Formula & Symmetry & System & Theory & Remark & Result \\
\hline
rhombohedral LaAlO3 & R-3c & Sr on La's site next to a vacancy of Al & HSE06 hybrid DFT & the host may rearrange around Sr_La–v_Al(+1); a lower state of Sr_La–v_Al(+1) may be missing; the host may rearrange around v_Al(+2); a lower state of v_Al(+2) may be missing; a level of Sr_La–v_Al may be missing & binding energy (positive if they attract) (Fermi level at the valence band's top) 0.83 eV \\
C & Fd$\bar{3}$m, no. 227 & P$_{C}$–P$_{C}$ complex & HSE06 hybrid DFT & - & binding energy (positive if they attract) (P_C(0) + P_C(+1) → P_C–P_C(+1)) -1.00 eV \\
2H-MoS$_{2}$ & P6$_{3}$/mmc, no. 194 & Ta$_{Mo}$–H$_{i}$ complex & HSE06 hybrid DFT & - & binding energy (positive if they attract) (Fermi level at the valence band's top) 0.52 eV; binding energy (positive if they attract) (Fermi level at mid-gap) 0.52 eV; binding energy (positive if they attract) (Fermi level at the conduction band's bottom) -0.08 eV \\
monoclinic HfO2 & P21/c & Ba on Hf's site next to C on O's site & HSE06 hybrid DFT & the host may rearrange around Ba_Hf–C_O(+6); Ba_Hf–C_O(+6) may not be converged; the host may rearrange around Ba_Hf(+1); a lower state of Ba_Hf(+1) may be missing; the host may rearrange around C_O(+6); C_O(+6) may not be converged & binding energy (positive if they attract) (Fermi level at the host's own trapped hole's level) 1.28 eV \\
wurtzite BeO & P6$_{3}$mc, no. 186 & Li$_{Be}$–Li$_{Be}$ complex & HSE06 hybrid DFT & - & binding energy (positive if they attract) (Li_Be(0) + Li_Be(0) → Li_Be–Li_Be(0)) 0.49 eV \\
theta-Al$_{2}$O$_{3}$ & - & V$_{O}$–V$_{O}$ complex & r2SCAN meta-GGA & - & binding energy (positive if they attract) (v_O(0) + v_O(+2) → v_O–v_O(+2)) 0.37 eV; binding energy (positive if they attract) (v_O(0) + v_O(0) → v_O–v_O(0)) 0.08 eV; binding energy (positive if they attract) (v_O(-1) + v_O(0) → v_O–v_O(-1)) 0.25 eV \\
monoclinic ZrO2 & P21/c & Ti on Zr's site next to a vacancy of O & HSE06 hybrid DFT & - & binding energy (positive if they attract) (Fermi level at the conduction band's bottom) -0.29 eV \\
β-Ga$_{2}$O$_{3}$ & - & Sn$_{Ga}$–V$_{O}$ complex & HSE06 hybrid DFT & - & binding energy (positive if they attract) (Fermi level at the conduction band's bottom) 0.47 eV; binding energy (positive if they attract) (between neutral defects) 0.47 eV \\